Simulation summary

Compound, Space group, System, Theory, Remark, Result, observed
NiMg₃O₄, Pm3̄m, -, r²SCAN+U+rVV10, -, bulk modulus 178 GPa, -
W₅Nb₃(1 1 0) surface, Im3̄m, -, r2SCAN meta-GGA, "on the NbW3 side of (110), next to Nb and W", energy of H2's fragments side by side in r2SCAN -1.90 eV, -
Ga₂Ti₆C, P4/mmm, -, DFT (PBEsol), -, volume 14.7 Å³ per atom, -
double perovskite barium nickel tungstate(1 1 1) surface, -, -, "HSE06, as a correction to r²SCAN+U+rVV10", about 1.5 eV more on a face of like energy, ionisation energy by HSE06 5.49 eV; electron affinity by HSE06 at the most stable face 0.96 eV, -
Ta5NbC4, C2/m, (11-1) surface, r2SCAN meta-GGA, -, work function 3.53 eV, -
Bi4V2O11, P21/c, -, r2SCAN meta-GGA, -, energy of formation -1.88 eV per atom, -
CuY₄Te₃, Cmmm, neutral Cu-site vacancy (V_{Cu}), r2SCAN meta-GGA, -, change of the net moment by a vacancy 0.00 μB, -
Cu₃Ca₂O₅(0 0 1) surface, Cmmm, -, r²SCAN+rVV10, -, ionization potential 2.17 eV, -
ZrGe₃, Cmcm, -, r2SCAN meta-GGA, -, energy of formation -0.37 eV per atom, -
MnZrO3, R-3, (10-14) surface, r²SCAN+U, -, surface energy 0.95 J/m², -
Cr3Te4, C2/m, -, "a learned potential, on slabs that it relaxed and DFT didn't", -, "mean surface energy of the equilibrium shape, from slabs that a learned potential relaxed and DFT didn't 0.52 J/m²; share of the equilibrium shape on its main form of face, from slabs that a learned potential relaxed and DFT didn't 34 %; flatness of the equilibrium shape, from slabs that a learned potential relaxed and DFT didn't 1.48; elongation of the equilibrium shape, from slabs that a learned potential relaxed and DFT didn't 1.25; sphericity of the equilibrium shape, from slabs that a learned potential relaxed and DFT didn't 0.85", -
Na₂SiN₂(0 1 0) surface, Ibam, -, r2SCAN meta-GGA, -, surface energy 0.71 J/m², -
ZrPbO₄, I4₁/a, -, "the study of doping limits (r²SCAN, against HSE06's band edges)", -, n-type doping limit below the conduction-band bottom 0.56 eV; p-type doping limit above the valence-band top 1.44 eV, -
Sc3Ir4Al, Pmmm, (111) surface, r2SCAN meta-GGA, -, work function 3.96 eV, -
Ag₂GeTeSe₂, Imm2, "neutral Ag-site vacancy (V_{Ag}), Ag-rich", r²SCAN+rVV10, -, defect formation energy 0.40 eV, -
Cu8Mg4Ge4NTe15, Cm, -, HSEsol, -, net moment 0.00 μB per atom, -
V4AlC3 MAX phase, P63/mmc, dilute O solute, r2SCAN meta-GGA, -, heat of solution of O on C's site -3.12 eV; heat of solution of O on C's site at saturation 2.27 eV; change of volume by one atom of O on C's site 1.8 Å³, -
Co₇Mn₂Dy₃(101̄4) surface, R3̄m, -, r2SCAN meta-GGA, -, surface energy 1.77 J/m², -
Mn2VGe, Fm-3m, (110) surface, r2SCAN meta-GGA, "on (110), N next to Mn and V, H to V", barrier to splitting adsorbed NH3 in r2SCAN 0.64 eV; transition-state energy for splitting NH3 in r2SCAN -0.261 eV, -
potassium tetracyanothallate(III) (KTl(CN)₄), I4₁/a, (1 1 2) surface plane, r²SCAN+rVV10, -, surface energy 0.20 J/m², -
AlPr₂Te, Cmcm, -, r2SCAN meta-GGA, -, volume 31.0 Å³ per atom, -
copper(I) arsenide (Cu₃As), P6₃/mmc, -, r2SCAN meta-GGA, -, energy of formation 0.06 eV per atom, Cu3As (phase not stated): formation enthalpy -2.8 kcal/mol (298 K)
Cu2MgSnTe4, I-42m, -, r2SCAN meta-GGA, -, shear modulus 20 GPa; Young's modulus 52 GPa, -
Ni2B, I4/mcm, -, r2SCAN meta-GGA, -, calculated band gap 0.00 eV, "band gap 0 eV (metallic, no gap)"
In₅Pt₃Y₂, Cmc2₁, -, r2SCAN meta-GGA, -, shear modulus 28 GPa; Young's modulus 76 GPa, -
Nb₃Sc₂Si₃(0 0 1) surface, Cmcm, -, r2SCAN meta-GGA, -, surface energy 2.00 J/m², -
Sr2CaTeO6, P21/c, (001) surface, r2SCAN meta-GGA, from the mean of two faces 1.1 eV apart; about 1.5 eV less on a face of like energy, semilocal electron affinity 0.98 eV; semilocal ionisation energy 5.39 eV, -
cyclooctasulfur oxide (S₈O), Pca2₁, -, HSE06 hybrid DFT, -, calculated least direct gap 3.29 eV, -
Mo₂W(0 0 1) surface, Fmmm, -, r2SCAN meta-GGA, -, adsorption energy of O by r2SCAN -1.88 eV; adsorption energy of C by r2SCAN 1.33 eV; adsorption energy of C less that of O by r2SCAN 3.21 eV, -
Os₂LaAs₂, P4/nmm, nonmagnetic calculation, r²SCAN+rVV10, -, volume 18.4 Å³ per atom, -
kesterite SnBeCu₂S₄, -, -, r²SCAN+rVV10, -, density 4.38 g/cm³; energy above competing phases 15 meV/atom; cohesive energy 4.12 eV/atom, -
Ta2Nb3, Fmmm, interstitial Be, r2SCAN meta-GGA, -, binding energy of one added Be atom -1.93 eV; volume that one added Be atom takes up 14.2 Å³; change of the cell's net moment with one Be atom added 0.00 μB, -